{"formula": "adsorbed CH₃C(C)NH₂ on Co/Si-terminated CoSi₂(110)", "xc": "RPBE//rev-vdW-DF2", "remark": "the same calculation in rev-vdW-DF2 missed its lab check", "ΔEf (vs. CH₄(g), NH₃(g), H₂(g)) [eV]": 3.89}
{"formula": "H interstitial near the o-HfO₂(100)/a-Al₂O₃ interface", "case": "0.2 Å into the amorphous Al2O3 from interface 1, bonded to 1 O at charge +1, bonded to 2 Al at charge -1, Fermi level at the VBM of orthorhombic HfO2, against H2 molecules", "xc": "HISS", "remark": "one site in one model; the H stays a proton, with its electrons on the stack's own atoms; not checked against measurements", "formation energy for a defect charge of 0 [eV]": 2.42}